Calculated properties

| Formula | System | Functional | Remark | Thermodynamic threshold energy at 0 K [eV] |
|---|---|---|---|---|
| polar dissociation of an isolated SnFBr2 molecule to SnBr2⁺ and F⁻ by electron impact | - | ωB97M-V//ωB97X-D3(BJ) | not checked against measurements | 9.14 |
| polar dissociation of an isolated TaHCl molecule to TaCl⁺ and H⁻ by electron impact | - | PBE0-D3(BJ)//ωB97X-D3(BJ) | not checked against measurements; a ground state's spin is unsure | 9.70 |
| polar dissociation of an isolated IrCl3Br molecule to IrCl3⁺ and Br⁻ by electron impact | - | ωB97M-V//ωB97X-D3(BJ) | not checked against measurements; a ground state's spin is unsure | 7.88 |
| gas-phase dissociative ionization e⁻ + AuMe3(PMe3) → AuMe2(PMe3)⁺ + CH3 + 2 e⁻ | - | B2GP-PLYP-D3(BJ)//ωB97X-D3(BJ) | not checked against measurements | 8.18 |
| reaction Pt(OAc)2(g) + e⁻ → Pt(OAc)(g) + OAc⁻(g) | - | r2SCAN-D4//ωB97X-D3(BJ) | not checked against measurements | 1.87 |
| gas-phase dissociative electron attachment e⁻ + CoCp(PH3) → CoCp⁻ + PH3 | - | ωB97M-V//ωB97X-D3(BJ) | not checked against measurements; a structure keeps a stray imaginary mode | 0.77 |
| e + Fe(NO) → Fe+ + NO- + e (ion-pair production, gas phase) | - | B2GP-PLYP-D3(BJ)//ωB97X-D3(BJ) | not checked against measurements; a ground state's spin is unsure | 8.36 |
| the gas-phase dissociative ionization e⁻ + HfCl3(dmp) → HfCl3⁺ + dmp + 2 e⁻ | dmp: 3-dimethylaminopropyl | ωB97M-V//ωB97X-D3(BJ) | not checked against measurements | 11.99 |
| gas-phase electron-impact dissociative ionization HfCl3(NH3) + e⁻ → Cl⁺ + HfCl2(NH3) + 2e⁻ | - | B2GP-PLYP-D3(BJ)//ωB97X-D3(BJ) | not checked against measurements | 18.29 |
| gas-phase electron-impact dissociative ionization MoCl(CO)2 + e⁻ → Cl⁺ + Mo(CO)2 + 2e⁻ | - | ωB97M-V//ωB97X-D3(BJ) | not checked against measurements; a ground state's spin is unsure | 17.45 |
| gas-phase electron-impact dissociative ionization e + RuCl3(OH) → RuCl3⁺ + OH + 2e | - | CCSD(T)//ωB97X-D3(BJ) | not checked against measurements; some of this molecule's thresholds have a large triples correction | 12.17 |
| dissociative electron attachment to gas-phase TeO yielding O⁻ and Te | - | PBE0-D3(BJ)//ωB97X-D3(BJ) | not checked against measurements | 2.32 |
| dissociative electron attachment to gas-phase PtCl(CO) yielding Cl⁻ and Pt(CO) | - | B2GP-PLYP-D3(BJ)//ωB97X-D3(BJ) | not checked against measurements; includes a large, rough spin-orbit shift | -0.53 |
| the gas-phase dissociative electron attachment e⁻ + SiEtCl3 → SiCl3 + C2H5⁻ | - | r2SCAN-D4//ωB97X-D3(BJ) | not checked against measurements | 3.94 |
| dissociative electron attachment to gas-phase SiClBrI yielding I⁻ and SiClBr | - | PBE0-D3(BJ)//ωB97X-D3(BJ) | not checked against measurements | -1.33 |
| gas-phase electron-impact dissociative ionization SiCl3(OH) + e⁻ → Cl⁺ + SiCl2(OH) + 2e⁻ | - | B2GP-PLYP-D3(BJ)//ωB97X-D3(BJ) | not checked against measurements | 17.61 |
| gas-phase dissociative ionization e⁻ + TeEtCl → TeEt + Cl⁺ + 2 e⁻ | - | PBE0-D3(BJ)//ωB97X-D3(BJ) | not checked against measurements | 15.67 |
| the gas-phase dissociative electron attachment e⁻ + Sn(CH2tBu)Cl3 → SnCl3⁻ + CH2tBu | - | B2GP-PLYP-D3(BJ)//ωB97X-D3(BJ) | not checked against measurements | -1.23 |
| the gas-phase ion-pair formation e⁻ + CH2FCH=CH2 → CH2FCCH2⁺ + H⁻ + e⁻ | parent molecule: 3-fluoropropene | CCSD(T)//ωB97X-D3(BJ) | not checked against measurements | 12.08 |
| the gas-phase ion-pair formation e⁻ + TiF2(NH3) → TiF2⁻ + NH3⁺ + e⁻ | - | PBE0-D3(BJ)//ωB97X-D3(BJ) | not checked against measurements | 10.41 |
| the gas-phase dissociative ionization e⁻ + TaCl5(py) → TaCl5 + pyridine⁺ + 2 e⁻ | py: pyridine | B2GP-PLYP-D3(BJ)//ωB97X-D3(BJ) | not checked against measurements | 10.54 |
| F atom elimination from TiFCl upon gas-phase electron capture to leave the TiCl⁻ anion | - | B2GP-PLYP-D3(BJ)//ωB97X-D3(BJ) | not checked against measurements | 5.29 |
| Br atom elimination from B2Br4 upon gas-phase electron capture to leave the BBr2BBr⁻ anion | parent molecule: diboron tetrabromide | B2GP-PLYP-D3(BJ)//ωB97X-D3(BJ) | not checked against measurements; a ground state's spin is unsure | 2.20 |
| gas-phase reaction e + AlH2(NH3) → NH3⁺ + AlH2 + 2e | - | ωB97M-V//ωB97X-D3(BJ) | not checked against measurements | 11.04 |
| gas-phase electron-impact dissociative ionization NiHF + e⁻ → F⁺ + NiH + 2e⁻ | - | PBE0-D3(BJ)//ωB97X-D3(BJ) | not checked against measurements | 21.71 |
| gas-phase ion-pair formation e⁻ + SbH2(SMe) → SbH(SMe)⁺ + H⁻ + e⁻ | - | r2SCAN-D4//ωB97X-D3(BJ) | not checked against measurements | 9.33 |
| gas-phase dissociative electron attachment e⁻ + Ge(OH)(dmamp) → Ge(OH) + dmamp⁻ | dmamp: 1-dimethylamino-2-methyl-2-propoxo | r2SCAN-D4//ωB97X-D3(BJ) | not checked against measurements | 2.49 |
| gas-phase reaction e + (SiF3)2O → SiF3⁺ + SiF3O + 2e | parent molecule: hexafluorodisiloxane | ωB97M-V//ωB97X-D3(BJ) | not checked against measurements | 15.44 |
| polar dissociation of an isolated GeBrI2 molecule to GeBrI⁺ and I⁻ by electron impact | - | PBE0-D3(BJ)//ωB97X-D3(BJ) | not checked against measurements | 7.33 |
| gas-phase electron-impact dissociative ionization RhCl3 + e⁻ → Cl⁺ + RhCl2 + 2e⁻ | - | B2GP-PLYP-D3(BJ)//ωB97X-D3(BJ) | not checked against measurements; a ground state's spin is unsure | 15.13 |
| gas-phase electron-impact dissociative ionization NCl3 + e⁻ → Cl⁺ + NCl2 + 2e⁻ | - | ωB97M-V//ωB97X-D3(BJ) | not checked against measurements | 14.46 |
| the gas-phase ion-pair formation e⁻ + Nb(SiH3)F4 → NbF4⁻ + SiH3⁺ + e⁻ | - | PBE0-D3(BJ)//ωB97X-D3(BJ) | not checked against measurements | 8.58 |